r2SCAN+rVV10 run on Ca2HgSb [Amm2, No. 38], (110)-oriented surface finished: E_surf = 0.7 J/m^2
r2SCAN+U run on F6FeTl [R-3, No. 148], (01-15)-oriented surface finished: E_surf = 0.5 J/m^2
r2SCAN run on AlBi3O11Sb2 [Pc, No. 7], (011)-oriented surface finished: E_surf = 1.1 J/m^2
r2SCAN run on B2 AlY, (210)-oriented surface finished: E_surf = 1.3 J/m^2
r2SCAN+rVV10 run on CuNaS2 [Pnnm, No. 58], (010)-oriented surface finished: E_surf = 0.4 J/m^2
r2SCAN run on wurtzite lithium chloride, (20-21)-oriented surface finished: E_surf = 0.3 J/m^2
r2SCAN run on CdGe2MgP4 [I-4, No. 82], (001)-oriented surface finished: E_surf = 0.9 J/m^2
r2SCAN run on YNi4Ga6 [P-6m2], (21-31) surface, no spin finished: E_surf = 1.4 J/m^2
r2SCAN run on BrK2NaO [P4/mmm, No. 123], (100)-oriented surface finished: E_surf = 0.2 J/m^2
r2SCAN+rVV10 run on I2Pd2Se [I41/amd, No. 141], (110)-oriented surface finished: E_surf = 0.4 J/m^2
r2SCAN run on C2GaNb4 [P63/mmc, No. 194], (0001)-oriented surface finished: E_surf = 2.2 J/m^2
r2SCAN run on Ca3Li4N6Si2 [C2/m, No. 12], (010)-oriented surface finished: E_surf = 1.1 J/m^2
r2SCAN run on Cu3Au-type Ir3Zr, (111)-oriented surface finished: E_surf = 2.6 J/m^2
r2SCAN+rVV10 run on wurtzite CdSe [P63mc], (10-10) surface finished: E_surf = 0.4 J/m^2
r2SCAN run on ordered Ta0.5Nb0.5Tc [Fm-3m, No. 225], (100)-oriented surface finished: E_surf = 3.2 J/m^2
r2SCAN run on GdNi3 [R-3m], (01-12) surface finished: E_surf = 1.8 J/m^2
r2SCAN run on Al2CePd2 [P4/nmm, No. 129], (110)-oriented surface finished: E_surf = 1.4 J/m^2
r2SCAN+rVV10 run on POBr3 (phosphoryl tribromide) [Pnma, No. 62], (201)-oriented surface finished: E_surf = 0.1 J/m^2
r2SCAN+rVV10 run on BaINSr [R-3m, No. 166], (0001)-oriented surface finished: E_surf = 0.5 J/m^2
r2SCAN run on Ni3Ti7 [P63mc, No. 186], (20-21)-oriented surface, treated as non-magnetic finished: E_surf = 2.1 J/m^2
r2SCAN run on Pt6Si5 [P21/m], (102) surface finished: E_surf = 1.6 J/m^2
r2SCAN run on α-BaCu4S3, (013)-oriented surface finished: E_surf = 0.5 J/m^2
r2SCAN run on Cd2Ge2NSb3 [C2, No. 5], (201)-oriented surface finished: E_surf = 0.5 J/m^2
r2SCAN run on S8Zr21 [I4/m, No. 87], (410)-oriented surface (remark: perhaps lowered by a distortion) finished: E_surf = 1.7 J/m^2